First-principles data

## rhombohedral Sb2Te3 (R-3m), Mg on Sb's site
r2SCAN+rVV10 results
QTAIM charge of the Mg atom with the defect in the -1 charge state: 1.61 e

## SiMeCl3 adsorbed on amorphous HfO2 with 6.7 OH per nm², adsorbed as the whole molecule, 0.84 per square nanometre
r2SCAN+rVV10 results
remark: one small patch, and a learned potential made the glass; at best metastable, as a reacted form is lower in r2SCAN+rVV10; a bond of the surface opens
q_ads (Bader, net): 0.05 e
adsorbate-induced shift of the vacuum level: 0.50 eV

## amorphous Si3N4 with 4.3 NH2 and 4.3 NH per 100 Å² of surface, MoCl5 adsorbed on a full inhibitor layer of 1,2,4-triazole (bound by triazole + NH2* → C2H2N3* + NH3; 3.4 per nm²), 1.16 nm² surface unit cell, gas-phase pressure of 10 Pa
transition-state theory on rev-vdW-DF2//r2SCAN+rVV10 results
remark: not checked against measurements; one patch of a glass that a learned potential made; the slab has a lower form; with estimated vibrations
common logarithm of the fraction of sites occupied by the intact molecule at equilibrium at 400 °C, disregarding reactions: -5.0

## third transition state in the aqueous cleavage of the Si-N bond of Si(NH2)3-N(CH3)SiH3 (a cluster model of SiCN) by HF with H3O⁺, 3 further explicit waters, etchant at 1 mol/L, its parts already together, associative path; at this point: 2 H transfers
B3LYP-D4/C-PCM results
r(Si–N_leaving): 1.784 Å
imaginary frequency magnitude: 1042 cm^-1

## gas-phase negative ion formation via e⁻ + COF2 → FCO + F⁻
ωB97M-V//ωB97X-D3(BJ) results
remark: not checked against measurements
0 K thermochemical threshold energy: 1.92 eV

## scandium trialuminide (No. 221), unsupported (100) film with a thickness of 1.02 nm, made, thickness 5 atomic layers, two Al-terminated surfaces, plus an ordered top-side O adlayer, areal density 6 at./nm², T = 300 K, I ∥ [011]
DFT-r2SCAN results
remark: not checked against measurements
Sharvin conductance per unit width with EF shifted by -0.2 eV: 4.32 G₀/nm
Sharvin conductance per unit width with EF shifted by -0.1 eV: 5.00 G₀/nm
Sharvin conductance per unit width with EF shifted by +0.1 eV: 6.05 G₀/nm
Sharvin conductance per unit width with EF shifted by +0.2 eV: 6.03 G₀/nm

## the first transition state in the aqueous cleavage of the Si-H bond of SiH(SiH3)2-H (a cluster model of silicon) by F⁻, 2 further explicit waters, etchant at 1 mol/L, associative path; at this point: Si-F forms
B3LYP-D4/C-PCM results
r(Si–H_leaving): 1.486 Å
imaginary frequency magnitude: 93 cm^-1
incipient Si–F bond length: 2.150 Å
entering group–reaction centre–leaving group angle: 82 degrees

## wurtzite AlN (P63mc), Sb on Al's site, charge +2
DFT-HSE06 results
separation between the antimony atom and each of its 3 nearest nitrogen atoms: 1.97 Å
k_stretch(Sb–N) for the 3 nearest N atoms: 18.1 eV/Å²
separation between antimony and its 4th closest neighboring nitrogen atom: 1.98 Å
Sb–N stretching force constant for the 4th nearest N atom: 16.0 eV/Å²

## otherwise H-covered Si(110), band of the torsion of SiH bonded to Si (mixed with the bend of H bonded to two Si; one mode per cell) at the reacting site after the step SiH2CH3* → SiH* + CH4(g) (at two bonded surface atoms (Si-SiH2CH3 and Si-H)), 1.3 nm² cell
r2SCAN+rVV10 results
remark: not checked against measurements; this method's intensities are noisy on Si and Ge, and weak ones by twofold or more; the product may have lower forms
IR intensity per cell with the field normal to the surface: 0.9 km/mol

## free-standing rock-salt (Fm-3m) MgO(210) slab with 16 cation layers, double-sided adsorption, 4 H2O per side per (2×1) cell of 39 Å²
LDA on r2SCAN+rVV10 geometries results
remark: not checked against measurements
energy relative to the bulk rock salt (Fm-3m) phase and free H2O at 0 K: -153.2 meV per cation

## gas-phase ion-pair formation e⁻ + BH2(tBu) → BH2⁻ + tBu⁺ + e⁻
CCSD(T)//ωB97X-D3(BJ) results
remark: not checked against measurements; a ground state's spin is unsure
0 K thermochemical threshold energy: 10.64 eV

## SiPh(OMe)3 adsorbed on 4H-SiC(0001), with one OH on each top Si atom, adsorbed as the whole molecule, 0.56 per square nanometre
r2SCAN+rVV10 results
remark: not checked against measurements; an idealized termination
electronic adsorption energy ΔE_ads, exothermic negative: -0.95 eV

## gaseous n-C3F7, name: heptafluoropropyl radical
binary-encounter-Bethe (BEB) theory on Hartree-Fock orbitals with an ωB97M-V threshold results
remark: not checked against measurements
energy of the electron-impact ionisation cross-section maximum: 127 eV

## P42/nmc tetragonal HfO2, Sc on 12.5% of cation sites, compensating O vacancies on 3.12% of O sites, fully relaxed, single Hf28Sc4O62 SQS
r2SCAN+rVV10 results
remark: the tetragonal cell is distorted, and is tetragonal only on average
average QTAIM atomic charge of Sc: 2.12 e
average QTAIM atomic charge of Hf: 2.73 e
average QTAIM atomic charge of O: -1.37 e

## gaseous TaEtCl2, name: dichloro(ethyl)tantalum
ωB97M-V//ωB97X-D3(BJ) results
remark: a ground state's spin is unsure
Ta 5d contribution to the orbital occupied by the extra electron at the optimized anion geometry: 56 %
Ta 6s contribution to the orbital occupied by the extra electron at the optimized anion geometry: 37 %
RMS radius of the excess-electron orbital in the relaxed anion: 1.9 Å

## isolated neutral Li–Ar diatomic system, lowest-lying state found, central collision (b = 0), energy in the centre-of-mass frame
scalar-relativistic Hartree-Fock results
remark: not checked against measurements
closest-approach distance at 1000 eV: 0.2382 Å
closest-approach distance at 3000 eV: 0.1244 Å